Calculated properties

single Hf atom on free-standing pristine h-BN monolayer | HSE06+rVV10 on r2SCAN+rVV10 geometries (remark: not checked against measurements) | barrier to pass through the sheet from where it lands: 4.06 eV
gaseous MoF6 | PBE0-D3(BJ) | dipole moment: 0.00 D | HOMO energy: -12.72 eV | calculated HOMO-LUMO gap: 7.16 eV | zero-point energy: 38.1 kJ/mol | standard entropy at 298 K: 349 J/(mol K)
Cl⁻ formation from gaseous GeCl2(OH)2 by electron-induced ion-pair dissociation, leaving GeCl(OH)2⁺ | ωB97M-V//ωB97X-D3(BJ) (remark: not checked against measurements) | thermochemical threshold energy at 0 K: 8.36 eV
wurtzite AlN with B on 16.7% of the cation sites, with the dopants filling whole columns along c, stress-free, Al40B8N48 cell | r2SCAN | static permittivity perpendicular to c (at fixed strain): 8.47 | static permittivity along c (at fixed strain): 9.75
Si-H scission by HF (aq., SiH2(GeH3)-H cluster for SiGe), 3 further explicit waters, etchant at 1 mol/L, associative path | LC-ωPBE-D3(BJ)/SMD//B3LYP-D4 (remark: this method missed its lab check) | Gibbs energy barrier at 25 °C (largest rise from the reactants or any minimum reached first): 83.6 kJ/mol | log10 of the Eyring rate per bond in s⁻¹ (25 °C, 1 mol/L of etchant): -1.8
H-passivated Si0.5Ge0.5(100)-2×1 (1 H/dimer atom) at an added O coverage of 13.1 atoms nm⁻², reaction O(g) → O(surface), 1.23 nm² cell | rev-vdW-DF2//r2SCAN+rVV10 (remark: r2SCAN+rVV10 missed its lab check on metals; a rebuilt layer, which a real surface needn't reach; one random arrangement of the alloy) | mean reaction energy (from zero up to this coverage): -6.78 eV
a-SiO2 on a-InGaZnO4, model's 4 Zn atoms bonded to five O in the amorphous InGaZnO4 in a stack | PBEsol on HSE06 geometries (remark: atoms' shifts narrowly missed their lab check; one small model of the interface) | mean initial-state Zn 2p binding-energy shift (relative to the mean line inside the amorphous InGaZnO4): -0.17 eV | lowest initial-state Zn 2p binding-energy shift (relative to the mean line inside the amorphous InGaZnO4): -0.29 eV | highest initial-state Zn 2p binding-energy shift (relative to the mean line inside the amorphous InGaZnO4): 0.00 eV
neutral Na atom interacting with a neutral Se atom in vacuum, lowest electronic state found, head-on collision, by centre-of-mass energy | scalar-relativistic CCSD(T) (remark: not checked against measurements) | distance of closest approach (at 1 eV): 1.846 Å | distance of closest approach (at 3 eV): 1.712 Å | distance of closest approach (at 10 eV): 1.463 Å | distance of closest approach (at 30 eV): 1.170 Å | distance of closest approach (at 100 eV): 0.890 Å | distance of closest approach (at 300 eV): 0.676 Å